First-principles data

We ran harmonic transition-state theory on RPBE//rev-vdW-DF2 on the reaction Al(EtCp)Cl* → AlCl* + (EtCp)* on Al-terminated Ni2Al3(10-11) (remark: DFT didn't follow the whole path) and found that its log10 of the forward rate constant in s⁻¹ (200 °C) is 8.5, its log10 of the forward rate constant in s⁻¹ (300 °C) is 9.4, its log10 of the forward rate constant in s⁻¹ (400 °C) is 10.1 and its log10 of the backward rate constant in s⁻¹ (300 °C, per site at unit coverages) is 1.5.

When Arᵢ in ordered inverse spinel Zn₂SnO₄ (P4₁22) is calculated with r2SCAN (remark: the guest may have taken a host atom's site), the Bader charge of the Ar atom (defect charge +2) is -0.01 e.

When Br atom transfer from adsorbed SiBrN(CH₃)₂ to the Si-terminated Mo₅Si₃(110) surface, leaving SiN(CH₃)₂* is calculated with harmonic transition-state theory on r2SCAN+rVV10//rev-vdW-DF2 (remark: the same calculation in rev-vdW-DF2 missed its lab check on barriers), the log10 of the forward rate constant in s⁻¹ (200 °C) is 8.0, the log10 of the forward rate constant in s⁻¹ (300 °C) is 8.9, the log10 of the forward rate constant in s⁻¹ (400 °C) is 9.4 and the log10 of the backward rate constant in s⁻¹ (300 °C, per site at unit coverages) is 2.7.

When CHCCO adsorbed on the Rh (100) facet is calculated with rev-vdW-DF2, the shortest bond from adsorbate C to surface Rh is 2.03 Å, the C-H bond length within the adsorbate is 1.10 Å, the longest C-C bond length within the adsorbate is 1.43 Å and the C-O bond length within the adsorbate is 1.19 Å.

We ran r2SCAN on an extra Fe atom in hydrogenated amorphous silicon nitride (SiN:H) with 20% H (charge 0, mean over cells' lowest sites) (remark: not checked against measurements; the glass is a bond-switching model; the glass settled further in some cells; the guest binds to a flaw of the glass in some cells) and found that its solution energy (against bulk Fe) is 1.40 eV and its solution energy (against a free Fe atom) is -3.22 eV.

We ran CCSD(T)//ωB97X-D3(BJ) on the gas-phase dissociative electron attachment e⁻ + LaCl2(OiPr) → LaCl(OiPr)⁻ + Cl (remark: not checked against measurements) and found that its thermochemical threshold energy at 0 K is 4.14 eV.

We ran harmonic transition-state theory on r2SCAN+rVV10//rev-vdW-DF2 on the bond-breaking step (CH₃)₂NNH₂* → CH₃N(CH₂)NH₂* + hydrogen adatom on ruthenium (0001) with a preadsorbed PF₃ density of 2.9 nm⁻² (A = 1.02 nm²) (remark: the same calculation in rev-vdW-DF2 missed its lab check on clean surfaces' barriers; any barrier to entering the layer is left out; may be too fast, as any rise to the separated fragments isn't counted) and found that its log10 of the reaction probability per collision from the gas (300 °C, if the layer doesn't block it) is 0.0.

We ran PBEsol on HSE06 geometries on Ag_Si in beta-Si₃N₄ (charge 0, spin 3/2, about Cs symmetry, nucleus: N with 2 Si at 1.73 Å and 1 Ag at 1.97 Å, with the most spin) and found that its isotropic ¹⁴N hyperfine coupling a is 11.7 MHz, its axial ¹⁴N hyperfine coupling b (A∥ = a + 2b) is -5.52 MHz, its quadrupole coupling eQVzz/h of ¹⁴N is -0.84 MHz and its net spin on the atom (in its Voronoi cell) is 0.645 electrons.

When a nearest-neighbor Ca_Ga–Be_Ga pair in β-Ga₂O₃ (C2/m) (global-minimum configuration found for each charge state) is calculated with DD-r2SCAN (remark: the supercell may bias an open shell's anisotropy; not checked against measurements), the slope of the formation energy with tensile biaxial strain in the (001) plane (charge -1, Fermi level at the valence band top) is -109 meV/% and the slope of the formation energy with tensile strain under uniaxial stress along [100] (charge -1, Fermi level at the valence band top) is -36 meV/%.

We ran r2SCAN on a Ga atom (bonded to 4 O; 2.69 Å from the defect) at an O vacancy with two H 4.2 and 7.2 Å away (charge +2; as one H on metal and a hydroxyl; the missing O was bonded to 3 Ga; the metals nearest to the vacant site are Ga at 1.9 Å, Ga at 2.2 Å, Ga at 2.3 Å, Ga at 3.0 Å and Ga at 3.0 Å) in amorphous In-Ga oxide (In:Ga = 1:5) (remark: not checked against measurements; a learned potential made the glass; without the cell's charged background, about 0.2 eV higher per unit of positive charge; with the core hole its sign may differ) and found that its initial-state Ga 1s binding-energy shift (relative to its element's mean in the defect-free film) is -0.18 eV and its initial-state Ga 1s binding-energy shift (relative to the same atom without the defect) is -0.36 eV.

When an ordered monolayer of the alcohol C10H5F17O (R-OH → RO* + H*, R = 1H,1H,2H,2H-perfluorodecyl, H* on a surface anion) on bare monoclinic ZrO2(-111) is calculated with BEEF-vdW on rev-vdW-DF2 geometries (remark: not checked against measurements; a small difference, which magnifies errors; at one density or more, protons moved, so the layer isn't quite the equation's product), the reaction energy per added molecule (on going from 2.25 to 3.38 per nm², negative if favourable) is -1.4 eV.

When OH⁻-induced splitting of In(OH)₂(H₂O)-PH₂ (InP model cluster) at its In–P bond under aqueous conditions (hydrolysis reaction, 4 additional explicit waters, etchant concentration 1 mol/L) is calculated with r2SCAN-D4/SMD//B3LYP-D4 (remark: this method missed its lab check; includes the metal's uptake of water; the metal may hold too few waters), the Gibbs energy of the reactant complex relative to the separated reactants (25 °C) is -46.0 kJ/mol, the Gibbs energy of the first transition state relative to the separated reactants (In-P breaks, 25 °C) is 51.8 kJ/mol, the Gibbs energy of the intermediate relative to the separated reactants (with the bond broken and no new group other than water on the metal, 25 °C) is 41.8 kJ/mol, the Gibbs energy of the second transition state relative to the separated reactants (H transfer, 25 °C) is 40.5 kJ/mol and the Gibbs energy of the product complex relative to the separated reactants (25 °C) is -9.1 kJ/mol.

When the 11 non-hydroxyl O atoms (those within 4 Å of the defect) at interstitial H (charge -1; as a hydroxyl; nearest metals In at 2.5 Å, In at 2.6 Å, In at 2.7 Å, In at 2.7 Å and In at 3.0 Å) in amorphous In-Ga-Zn oxide (In:Ga:Zn = 10:1:1) is calculated with r2SCAN (remark: not checked against measurements; a learned potential made the glass; it may ionize in a larger cell; metals trap two of the electrons, and in HSE06 such forms are almost never as stable as charge +1; includes a lasting rearrangement of the glass; without the cell's charged background, about 0.2 eV higher per unit of positive charge), the mean initial-state O 1s binding-energy shift (relative to the same atoms without the defect) is -0.09 eV.

We ran PBEsol ΔSCF on r2SCAN geometries on a nearest-neighbor In_Ga–Ge_Ga pair in GaN (charge +1, atom: Ge with 4 N at 1.86 to 1.89 Å, part of the defect) (remark: such values missed their lab check) and found that its core-level Ge 2p binding-energy shift (relative to Ge on Ga's site at charge +1) is -0.05 eV.

When Ni(Me-amd)2 adsorbed on Al/Ni-terminated NiAl(110) precovered with 1.8 CH3CH(CH2)CH3 per nm² (1.64 nm² cell, Me-amd: N,N'-dimethylacetamidinate) is calculated with rev-vdW-DF2, the net Bader charge on the adsorbate is -1.73 e, the work function change on adsorption is -0.69 eV and the highest harmonic wavenumber of the adsorbate is 3075 cm-1.

When Lu-doped tetragonal (P42/nmc) ZrO₂ with Lu on 6.25% of cation sites and compensating vacancies on 1.56% of O sites (Zr₃₀Lu₂O₆₃ SQS supercell, one configuration, matched to the polar phase's (001) plane at 0% biaxial strain, own lowest-energy orientation) is calculated with HSE06 on r2SCAN+rVV10 geometries (remark: not checked against measurements), the highest filled level relative to the polar Pca21 film's (aligned at the anions) is -0.11 eV and the lowest empty level relative to the polar Pca21 film's (aligned at the anions) is 0.57 eV.

When Cl loss from SiCl₄* to give SiCl₃* and Cl* on the Si-terminated (110) facet of Mo₃Si already carrying 5.9 Si adatoms per nm² (A = 1.35 nm²) is calculated with rev-vdW-DF2 (remark: not checked against measurements), the reaction energy (each species adsorbed separately) is -0.06 eV.

When the reaction AlI4* → AlI3* + I* on Al/Cu-terminated θ-CuAl2(101) is calculated with optB88-vdW//rev-vdW-DF2 (remark: this method puts whole depositions too far uphill), the reaction energy (each species adsorbed separately) is -0.86 eV.

We ran PBEsol on r2SCAN geometries on Ti migration by the vacancy mechanism in WC (P-6m2) (on W's site, paired with a vacancy of W, rich limits set by the pure elements or spontaneous vacancies, ignoring other compounds) (remark: the same calculation in r2SCAN missed its lab check; may not be converged with the cell's size; diffusion in real samples may be far faster) and found that its activation energy of diffusion with equilibrium vacancies (W-rich) is 10.25 eV and its activation energy of diffusion with equilibrium vacancies (C-rich) is 9.76 eV.

We ran ωB97M-V/SMD//B3LYP-D4 on the first transition state in the aqueous cleavage of the Si-O bond of Si(OSiH3)F2-OSiH3 (a cluster model of SiO2) by HF2⁻ (6 further explicit waters, etchant at 1 mol/L, associative path; at this point: Si-F forms) and found that its Si-O Wiberg bond order (bond to the leaving group) is 0.76, its intrinsic atomic orbital charge on the central Si is 2.03 e, its intrinsic atomic orbital charge on the leaving O is -1.01 e and its Si-F Wiberg bond order (forming bond) is 0.14.

When H at an interstitial site in amorphous In-Sn-Zn oxide (In:Sn:Zn = 1:1:1 at. ratio) (150-atom model no. 5) is calculated with HISS + transition-state theory with r2SCAN prefactors (remark: a learned potential made the glass; the activation energy is too high, to judge by measurements on In-Ga-Zn oxides), the log10 of the defect's diffusivity in cm²/s (charge +1, at 100 °C) is -21.6, the log10 of the defect's diffusivity in cm²/s (charge +1, at 200 °C) is -17.0, the log10 of the defect's diffusivity in cm²/s (charge +1, at 300 °C) is -13.9 and the log10 of the defect's diffusivity in cm²/s (charge +1, at 400 °C) is -11.8.

When a nearest-neighbor v_Ge–Sb_Ge pair in rutile GeO₂ (charge -2, spin 1/2, about C1 symmetry, nucleus: Ge with 6 O at 1.85 to 1.91 Å, 1.91 Å from the atom with the most spin) is calculated with HSE06 (remark: the isotropic part lacks core polarization), the principal ⁷³Ge hyperfine value (smallest in size) is 11.4 MHz, the principal ⁷³Ge hyperfine value (middle in size) is 11.8 MHz and the principal ⁷³Ge hyperfine value (largest in size) is 12.2 MHz.

When an O atom (bonded to 2 In, 1 Ga and 1 Zn at 1.82 to 2.47 Å) in non-crystalline In–Ga–Zn oxide with [In]:[Ga]:[Zn] = 2:3:1 (quenched sample no. 6, free of defects) is calculated with LAK on r2SCAN geometries (remark: such values missed their lab check; a learned potential made the glass; the sign means little, as η is near 1), the quadrupole coupling C_Q of ¹⁷O is -2.76 MHz.

We ran r2SCAN on an O atom (bonded to 1 Ga and 2 Zn; 2.99 Å from the defect) at interstitial H (charge +1; as a hydroxyl; nearest metals Ga at 2.4 Å, Zn at 2.4 Å, Zn at 2.5 Å, Ga at 2.6 Å and Zn at 2.7 Å) in a-GaZnO (Ga:Zn = 1:5) (remark: such values missed their lab check; a learned potential made the glass) and found that its quadrupole coupling C_Q of ¹⁷O is 3.49 MHz and its field-gradient asymmetry η is 0.63.

We ran r2SCAN on Au_Mg in MgO (total magnetic moment 1 μB for q = 0 and 0 μB for q = -1) and found that its mass-weighted displacement ΔQ between the charge states (0/-1) is 1.60 amu^½ Å and its largest displacement of an atom between the charge states (0/-1) is 0.14 Å.

When an O atom (neighbours In at 2.12 Å (which has 6 O), In at 2.14 Å (5 O), In at 2.17 Å (6 O), In at 2.29 Å (6 O)) in non-crystalline In–Ga–Zn oxide with [In]:[Ga]:[Zn] = 4:1:1 (quenched sample no. 5, free of defects) is calculated with HSE06 ΔSCF on r2SCAN geometries (remark: not checked against measurements; a learned potential made the glass), the core-level O 1s binding-energy shift (relative to its element's mean in the defect-free film) is 0.14 eV.

We ran r2SCAN+rVV10 on the etch step (*Si)(*SiH)2Si(CH3) + H2O(g) → (*Si)(*SiH)Si(CH3)(OH) + *SiH2 (H2O breaking the Si-Si chain bond) on H-terminated Si(110) (one H per surface Si atom) (in-plane cell area of 1.25 nm²) (remark: its k-points omit Γ, so the gap may be too wide) and found that its highest occupied level of the slab (before the step, relative to vacuum) is -5.19 eV and its lowest unoccupied level of the slab (before the step, relative to vacuum) is -3.11 eV.

When an O vacancy near the interface of nitrided SiO2 on 4H-SiC(11-20) (3.4 Å from interface 1 in a-SiO₂, coordinated by 2 Si) is calculated with HSE06 (remark: one site in one model; one charge is only metastable; this method missed its lab check), the transition level above valence band of amorphous SiO2 (+1/0) is 1.64 eV and the transition level below conduction band of amorphous SiO2 (+1/0) is 5.83 eV.

We ran r2SCAN+rVV10 on the reaction O-H* + O-Sn(iPr)(NMe2)2* → (O)2Sn(iPr)(NMe2)* + HNMe2 (later ligand exchange; following O-H* + Sn(iPr)(NMe2)3 → O-Sn(iPr)(NMe2)2* + HNMe2; the grafted Sn is bonded to one O of the surface) on a-SiO₂ slab with a surface OH concentration of 4.1 per nm² (simulation cell of area 1.45 nm²) (remark: not checked against measurements; one patch of a glass that a learned potential made) and found that its reaction energy (to the separated products, at the best site found) is 0.33 eV.

When Ni at the Σ5 (001) twist grain boundary in bcc Mo (solute on the roomiest Mo site, 0.99 nm² of boundary per solute atom) is calculated with r2SCAN (remark: this method missed its lab check), the segregation energy from a substitutional site in bulk Mo (negative if bound) is -0.60 eV.

We ran rev-vdW-DF2 on HI adsorbed on Si-terminated NbSi₂(101̄2) precovered with 7.8 F per nm² (A = 1.53 nm²) (remark: this method missed its lab check on clean surfaces; the surface itself rearranges; the layer rearranges into a lower form than its reference) and found that its adsorption energy (negative if bound) is -0.54 eV and its change in adsorption energy from the clean surface (positive if weaker) is -0.16 eV.

When the elementary step cyclo[CCHCHCHCH]* → cyclo[CCCHCHCH]* + H* on η2-phase CuAl(001) with mixed Al/Cu termination (lattice setting b < c < a) is calculated with harmonic transition-state theory on RPBE//rev-vdW-DF2, the log10 of the forward rate constant in s⁻¹ (200 °C) is -5.8, the log10 of the forward rate constant in s⁻¹ (300 °C) is -2.5, the log10 of the forward rate constant in s⁻¹ (400 °C) is -0.2 and the log10 of the backward rate constant in s⁻¹ (300 °C, per site at unit coverages) is 0.9.